DFT results

GeSi3W4 (space group C2/m) | GGA-PBEsol (remark: doubtful: it relaxed to a cell whose proportions differ from the given one's by over 8%; without LO-TO splitting) | top zone-centre optical mode 445 cm⁻¹
La3OSn (space group Pm-3m) | AM05 (remark: without LO-TO splitting) | top zone-centre optical mode 360 cm⁻¹